* low-quartz SiO₂ (0001) surface capped with F at 9.7 atoms per nm², etch step (*O)2SiF2 + HF(g) + HF(g) → (*O)SiF3 + *OH + HF(g) (HF breaking the Si-O back bond, with a second HF as the proton's relay), lateral cell size: 1.44 nm²: r²SCAN+rVV10 (remark: one edge is a state of the slab's back) highest occupied level of the slab relative to the vacuum level before reaction -9.36 eV, lowest unoccupied level of the slab relative to the vacuum level before reaction -2.79 eV, position of the slab's highest occupied electronic level after the step and loss of any gaseous product (vacuum level set to zero) -9.41 eV, lowest unoccupied orbital energy ε_LUMO of the slab relative to E_vac (post-step, any volatile product removed) -2.85 eV
* hydroxylated m-ZrO₂(-111) (4.5 bridging OH/nm²) after adsorption of 3.0 HF/nm², in-plane supercell area: 1.33 nm2: r²SCAN+rVV10 (remark: a rebuilt layer, which a real surface needn't reach) valence band edge of the slab, referenced to the vacuum level -7.06 eV, conduction band edge position of the slab vs. vacuum -2.67 eV
* β-Si₃N₄(0001) with surface group densities of 6.0 nm⁻² for NH₂ and 6.0 nm⁻² for NH, etch step (*N)2(*NH)ZrF + HF(g) + H2O(g) → (*N)2ZrF2···*NH2 + H2O(g) (HF adding across the Zr-N back bond (to *NH), with H2O as the proton's relay; Zr in place of the reacting Si atom; the site also has a dative bond to *NH), lateral cell size: 1.50 nm²: r²SCAN+rVV10 highest occupied level of the slab relative to the vacuum level before reaction -4.55 eV, lowest unoccupied level of the slab relative to the vacuum level before reaction -0.72 eV, position of the slab's highest occupied electronic level after the step and loss of any gaseous product (vacuum level set to zero) -4.74 eV, lowest unoccupied orbital energy ε_LUMO of the slab relative to E_vac (post-step, any volatile product removed) -0.93 eV
* hydroxylated m-HfO₂(001) (7.6 bridging OH/nm²) after adsorption of 0.9 HF/nm², in-plane supercell area: 1.05 nm2: r²SCAN+rVV10 valence band edge of the slab, referenced to the vacuum level -6.70 eV, conduction band edge position of the slab vs. vacuum -2.03 eV